Computed values

Task: estimate the PET-OMat-S (machine-learned potential) result for Ta3VIr2 (#42).
Answer: lowest optical phonon frequency at Γ (imaginary shown as negative) 53.00 cm⁻¹

Task: estimate the GFN1-xTB (tight binding) result for AlB5N4P2 (#187).
Answer: lowest optical phonon frequency at Γ (imaginary shown as negative) -495.6 cm⁻¹

Q: What does PBEsol give for MnGeO3 (#155) (remark: not the ground state)?
A: The lowest optical phonon frequency at Γ (imaginary shown as negative) is 97.98 cm⁻¹.

Q: What does r2SCAN+D3(BJ) give for C10Br8N2 (#14) (under 1 GPa pressure)?
A: The lowest optical phonon frequency at Γ (imaginary shown as negative) is 19.91 cm⁻¹.

Task: estimate the PBEsol result for UCr2 (#74).
Answer: lowest optical phonon frequency at Γ (imaginary shown as negative) 83.90 cm⁻¹

Q: What does SevenNet-0 (machine-learned potential) give for Sr4AuAg3 (Pmm2)?
A: The lowest optical phonon frequency at Γ (imaginary shown as negative) is 29.00 cm⁻¹.

Task: estimate the HISS result for K3Rb3H4Cl2 (C2).
Answer: lowest optical phonon frequency at Γ (imaginary shown as negative) 44.71 cm⁻¹

Task: estimate the PET-OMAD-S (machine-learned potential) result for Li3BiSe4 (#65).
Answer: lowest optical phonon frequency at Γ (imaginary shown as negative) 50.37 cm⁻¹

Task: estimate the PET-OMAD-S (machine-learned potential) result for Ta11W (#65).
Answer: lowest optical phonon frequency at Γ (imaginary shown as negative) 66.26 cm⁻¹

Q: What does PET-OMAD-S (machine-learned potential) give for HfSiSe (#129)?
A: The lowest optical phonon frequency at Γ (imaginary shown as negative) is 91.23 cm⁻¹.

Task: estimate the PBEsol result for Nb5W4Cr (#123).
Answer: lowest optical phonon frequency at Γ (imaginary shown as negative) 41.68 cm⁻¹

Q: What does PBEsol give for BAl4As4Sb (#119)?
A: The lowest optical phonon frequency at Γ (imaginary shown as negative) is 52.23 cm⁻¹.

Task: estimate the PBEsol result for Mg2SnCdS4 (#12).
Answer: lowest optical phonon frequency at Γ (imaginary shown as negative) 70.40 cm⁻¹, ε_∞ (isotropic average) 9.253 and long-wavelength refractive index n_∞ averaged over polarisation directions 3.042

Task: estimate the HISS result for LaGa2 (P6/mmm) (+1% uniaxial strain along [1-100]).
Answer: lowest optical phonon frequency at Γ (imaginary shown as negative) 71.97 cm⁻¹

Task: estimate the PET-MAD-S 1.6 (machine-learned potential) result for SrAgAs (#71).
Answer: lowest optical phonon frequency at Γ (imaginary shown as negative) 47.40 cm⁻¹

Task: estimate the PET-OMAD-S (machine-learned potential) result for Sn2Cd2SeTe3 (#166).
Answer: lowest optical phonon frequency at Γ (imaginary shown as negative) 24.72 cm⁻¹

Task: estimate the HSE06+D3(BJ) result for C13H16Ru (#2) (under 4 GPa pressure).
Answer: lowest optical phonon frequency at Γ (imaginary shown as negative) 59.38 cm⁻¹

Q: What does HSE06+D3 give for CH4 (#217) (under 0.5 GPa pressure) (remark: doubtful: two programs disagree under rVV10)?
A: The lowest optical phonon frequency at Γ (imaginary shown as negative) is 175.5 cm⁻¹.

Q: What does PBEsol give for CdMg5SSe5 (#156)?
A: The lowest optical phonon frequency at Γ (imaginary shown as negative) is 28.12 cm⁻¹.

Q: What does PET-OMat-S (machine-learned potential) give for La5As4P (I4/mmm)?
A: The lowest optical phonon frequency at Γ (imaginary shown as negative) is 42.70 cm⁻¹.

Q: What does MACE-MPA-0 (machine-learned potential) give for TaNbAgCo3 (R3m)?
A: The lowest optical phonon frequency at Γ (imaginary shown as negative) is -40.46 cm⁻¹.

Task: estimate the PBEsol result for RhZn7 (Fm-3m).
Answer: lowest optical phonon frequency at Γ (imaginary shown as negative) 101.1 cm⁻¹

Q: What does PBEsol give for Ba5Hg (#12)?
A: The lowest optical phonon frequency at Γ (imaginary shown as negative) is 35.61 cm⁻¹.

Q: What does PET-OMat-S (machine-learned potential) give for RhNi6Cu (#123)?
A: The lowest optical phonon frequency at Γ (imaginary shown as negative) is 137.1 cm⁻¹.

Q: What does vdW-DF-C09 give for ordered Cs0.5Rb1.5S (#115)?
A: The lowest optical phonon frequency at Γ (imaginary shown as negative) is 47.38 cm⁻¹.

Q: What does HSE06 give for Y2Sn3Si2 (C2/m)?
A: The lowest optical phonon frequency at Γ (imaginary shown as negative) is 54.06 cm⁻¹.

Q: What does r2SCAN give for Re3P (#82)?
A: The lowest optical phonon frequency at Γ (imaginary shown as negative) is 35.41 cm⁻¹.

Q: What does PBEsol give for ordered ZnSe0.2Te0.8 (#82)?
A: The lowest optical phonon frequency at Γ (imaginary shown as negative) is 63.51 cm⁻¹.

Task: estimate the HSE06 result for LaIr2SnSi (#107).
Answer: lowest optical phonon frequency at Γ (imaginary shown as negative) 111.6 cm⁻¹

Q: What does rigid-ion Morse (force field) give for tetragonal CaTiO3 (#140) (uniaxially strained by +1.5% along [110], zero transverse strain)?
A: The lowest optical phonon frequency at Γ (imaginary shown as negative) is -96.44 cm⁻¹.

Task: estimate the SevenNet-0 (machine-learned potential) result for Ti4Al3 (#191).
Answer: lowest optical phonon frequency at Γ (imaginary shown as negative) 105.1 cm⁻¹

Q: What does PBEsol give for BeZnSeTe (#25) (biaxially strained by -1% in the (010) plane)?
A: The lowest optical phonon frequency at Γ (imaginary shown as negative) is 80.11 cm⁻¹, the ε_∞ (isotropic average) is 7.617 and the long-wavelength refractive index n_∞ averaged over polarisation directions is 2.760.